{"formula": "CaZrPbO5", "sg": "P-1", "xc": "DFT-r2SCAN", "mean electronic dielectric constant ε_∞": 4.759, "mean long-wavelength refractive index": 2.182}
{"formula": "tetragonal Sr2ZnTe2F2", "sg": "P-4m2", "xc": "DFT (LDA)", "modulus of rigidity (Hill average) [GPa]": 28.86, "Young's modulus (Voigt–Reuss–Hill average) [GPa]": 73.85, "single-crystal elastic constant C11 [GPa]": 111.3, "single-crystal elastic constant C12 [GPa]": 26.04, "single-crystal elastic constant C13 [GPa]": 42.16}
{"formula": "Th3P4-type Hf3N4", "case": "-1.5% uniaxial deformation along [110]", "xc": "DFT-r2SCAN", "remark": "without LO-TO splitting", "highest Γ-point phonon frequency [cm^-1]": 707}
{"formula": "tetragonal CsPb2F5", "sg": "I4/mmm", "xc": "WC", "formation enthalpy [eV per atom]": -2.52}
{"formula": "monoclinic Ti2SO2", "sg": "C2", "xc": "DFT-PBEsol", "transverse sound velocity v_t of the polycrystalline aggregate [km/s]": 3.985, "Θ_D (elastic) [K]": 569.3}
{"formula": "monoclinic Mg3Hg2Se3Te2", "sg": "Cm", "xc": "DFT-HSE06", "atomic volume [Å3/atom]": 30.0}
{"formula": "tetragonal V8Au", "sg": "I4/mmm", "xc": "PET-OMat-S (machine-learned potential)", "atomic volume [Å3/atom]": 13.9}
{"formula": "MgGeP2", "sg": "I-42d", "xc": "PET-OMAD-S (machine-learned potential)", "modulus of rigidity (Hill average) [GPa]": 29.96, "Young's modulus (Voigt–Reuss–Hill average) [GPa]": 78.25, "single-crystal elastic constant C11 [GPa]": 101.4, "single-crystal elastic constant C12 [GPa]": 53.02, "single-crystal elastic constant C13 [GPa]": 54.43, "single-crystal elastic constant C33 [GPa]": 81.60}
{"formula": "tetragonal LaAg2Al2", "sg": "I4/mmm", "case": "+1.5% (110) biaxial strain, out-of-plane dimension fixed", "xc": "DFT (LDA)", "DOS near E_F (about ±0.2 eV) [states/eV per atom]": 0.660, "energy relative to the unstrained structure [meV atom⁻¹]": 5.508, "mean in-plane stress (negative in compression) [GPa]": 2.802}
{"formula": "orthorhombic Ti2SnO6", "sg": "Ima2", "xc": "DFT-r2SCAN", "calculated E_gap [eV]": 4.04}
{"formula": "NaAsTi2O6", "sg": "C2/m", "xc": "DFT-HSE06", "atomic volume [Å3/atom]": 13.4}
{"formula": "trigonal Ba3ZrSnPbO9", "sg": "P3m1", "xc": "r²SCAN+rVV10", "atomic volume [Å3/atom]": 14.7}